First-principles data

* In2MnZnCu2O6 (Pm, no. 6), start: r²SCAN+U: spin-polarised G₀W₀@r2SCAN+U r²SCAN+U-based G₀W₀ offset of the lowest unoccupied d level above the conduction band edge 4.15 eV